Calculated properties

crystal, symmetry, case, method, remark, result
trigonal ordered Cd0.5Zn0.5Se0.5Te0.5(11-20) slab, P3m1, 8.7 Å slab, DFT (PBE), -, mean nearest-neighbor separation 2.543 Å; geometric slab thickness excluding atomic radii 6.961 Å; min. internuclear distance 2.403 Å
monoclinic InSn(010) slab, C2/m, 6.8 Å slab, DFT (PBEsol), -, mean nearest-neighbor separation 3.112 Å; geometric slab thickness excluding atomic radii 4.661 Å; min. internuclear distance 3.058 Å
orthorhombic tantalum(V) nitride(001) slab, -, 15.5 Å slab, DFT (PBE), -, mean nearest-neighbor separation 1.978 Å; geometric slab thickness excluding atomic radii 14.32 Å; min. internuclear distance 1.857 Å
B19 TiPt, Pmma, "(100) surface, 9.3 Å film", DFT (PBE), -, mean nearest-neighbor separation 2.683 Å; geometric slab thickness excluding atomic radii 6.998 Å; min. internuclear distance 2.649 Å
orthorhombic NbW3(010) slab, Cmmm, 9.0 Å slab, DFT (PBEsol), -, mean nearest-neighbor separation 2.695 Å; geometric slab thickness excluding atomic radii 6.811 Å; min. internuclear distance 2.661 Å
Pt2CuAl6, P-3m1, "(10-10) surface, 7.2 Å film", DFT (PBE), -, mean nearest-neighbor separation 2.477 Å; geometric slab thickness excluding atomic radii 5.835 Å; min. internuclear distance 2.432 Å
monoclinic ordered In0.4Ga0.6As(100) slab, C2, 18.5 Å slab, DFT (PBEsol), -, mean nearest-neighbor separation 2.513 Å; geometric slab thickness excluding atomic radii 17.10 Å; min. internuclear distance 2.433 Å
cubic nickel disilicide(111) slab, Fm-3m, 18.7 Å slab, DFT (PBEsol), -, mean nearest-neighbor separation 2.323 Å; geometric slab thickness excluding atomic radii 16.91 Å; min. internuclear distance 2.296 Å
orthorhombic WSSe, Imm2, "nanosheet, 1-layer", PBE+D3(BJ), -, mean nearest-neighbor separation 2.451 Å; thickness d from the bottommost to the topmost atom 3.410 Å; a 3.223 Å; lattice parameter b 5.573 Å
tetragonal V2MnFe(110) slab, P4/mmm, 8.0 Å slab, DFT (PBEsol), -, mean nearest-neighbor separation 2.367 Å; geometric slab thickness excluding atomic radii 6.090 Å; min. internuclear distance 2.276 Å
trigonal Fe3CoPtNi(11-20) slab, P3m1, 4.0 Å slab, DFT-LDA, -, mean nearest-neighbor separation 2.357 Å; geometric slab thickness excluding atomic radii 2.307 Å; min. internuclear distance 2.310 Å
orthorhombic tin selenide, Pnma, "nanosheet, number of layers: 2", rev-vdW-DF2, -, mean nearest-neighbor separation 2.746 Å; thickness d from the bottommost to the topmost atom 8.733 Å; mean spacing of neighbouring layers 5.801 Å
orthorhombic ordered Hf0.75Ti0.25O2(010) slab, Immm, 10.0 Å slab, DFT-LDA, -, mean nearest-neighbor separation 1.944 Å; geometric slab thickness excluding atomic radii 9.324 Å; min. internuclear distance 1.832 Å
rhombohedral CSi3(11-20) slab, R3m, 9.9 Å slab, DFT (PBEsol), -, mean nearest-neighbor separation 2.000 Å; geometric slab thickness excluding atomic radii 9.907 Å; min. internuclear distance 1.829 Å
monoclinic Ta5Nb(100) slab, P2/m, 11.3 Å slab, DFT (PBEsol), -, mean nearest-neighbor separation 2.707 Å; geometric slab thickness excluding atomic radii 9.683 Å; min. internuclear distance 2.574 Å
monoclinic HfMoAs4(010) slab, Cm, 6.7 Å slab, DFT (PBEsol), -, mean nearest-neighbor separation 2.539 Å; geometric slab thickness excluding atomic radii 5.284 Å; min. internuclear distance 2.449 Å
6R-CaSi2, R-3m, "(11-20) surface, 3.9 Å film", DFT (PBE), -, mean nearest-neighbor separation 2.522 Å; geometric slab thickness excluding atomic radii 2.135 Å; min. internuclear distance 2.286 Å
trigonal HfZrVN3(11-20) slab, P3m1, 6.3 Å slab, DFT (PBE), doubtful, mean nearest-neighbor separation 2.044 Å; geometric slab thickness excluding atomic radii 4.702 Å; min. internuclear distance 1.931 Å
rhombohedral NaBiTe2(11-20) slab, R-3m, 6.8 Å slab, DFT (PBE), -, mean nearest-neighbor separation 3.126 Å; geometric slab thickness excluding atomic radii 4.598 Å; min. internuclear distance 3.030 Å
L11 PtCu(11-20) slab, -, 8.2 Å slab, DFT (PBE), -, mean nearest-neighbor separation 2.613 Å; geometric slab thickness excluding atomic radii 6.681 Å; min. internuclear distance 2.591 Å
monoclinic WMo2S4Se2, Cm, "nanosheet, 1-layer", PBE+D3(BJ), -, mean nearest-neighbor separation 2.429 Å; thickness d from the bottommost to the topmost atom 3.492 Å; a 3.199 Å; lattice parameter b 16.58 Å
trigonal Ga2AlAsSb2(11-20) slab, P3m1, 6.4 Å slab, r2SCAN meta-GGA, -, mean nearest-neighbor separation 2.551 Å; geometric slab thickness excluding atomic radii 4.917 Å; min. internuclear distance 2.423 Å
marcasite-type ruthenium diphosphide(100) slab, Pnnm, 5.1 Å slab, DFT (PBEsol), -, mean nearest-neighbor separation 2.231 Å; geometric slab thickness excluding atomic radii 4.019 Å; min. internuclear distance 2.220 Å
RuPdSi2, P21, "(001) surface, 9.4 Å film", DFT (PBEsol), -, mean nearest-neighbor separation 2.410 Å; geometric slab thickness excluding atomic radii 8.225 Å; min. internuclear distance 2.388 Å